compound  symmetry  system  method  longitudinal modulus CL as entered in AMSET [GPa]
SnGeS₂  P2₁/c, monoclinic  temperature: 600, carriers: electrons, doping: 19  strained cells' stresses (r²SCAN+rVV10)  62
CdSb2  Pna21  temperature: 900, bands: hse06, carriers: electrons, doping: 19  strained cells' stresses (r²SCAN)  60
LiCuCl4  P21/c  -  strained cells' stresses (r²SCAN+U+rVV10)  36
Au₃TaTe₄  P4̄3m, cubic  temperature: 900, bands: hse06, carriers: electrons, doping: 19  strained cells' stresses (r²SCAN+rVV10)  56
MgCdZn₂Sb₄  P2₁, monoclinic  temperature: 900, bands: hse06, carriers: holes, doping: 19  strained cells' stresses (r²SCAN)  84
GeSi2  R-3  temperature: 600, bands: hse06, carriers: electrons, doping: 21  strained cells' stresses (r²SCAN+rVV10)  150
MgSb₂Te₂Se₂  R3̄m, rhombohedral  temperature: 600, bands: hse06, carriers: electrons, doping: 19  strained cells' stresses (r²SCAN+rVV10)  62
Cu₃TaTe₄  P4̄3m, cubic  temperature: 600, bands: hse06, carriers: holes, doping: 19  strained cells' stresses (r²SCAN)  66
Be₂Sn₂AsP₃  C2, monoclinic  -  strained cells' stresses (r²SCAN)  146
RuInGa₂  Pmn2₁, orthorhombic  temperature: 300, bands: hse06, carriers: holes, doping: 19  strained cells' stresses (r²SCAN+rVV10)  203
Ru₂ZnIn₄Sn  P4₂/m, tetragonal  temperature: 600, bands: hse06, carriers: holes, doping: 19  strained cells' stresses (r²SCAN)  171
CaPo  Fm3̄m, cubic  temperature: 300, bands: hse06, carriers: electrons, doping: 19  strained cells' stresses (r²SCAN+rVV10)  69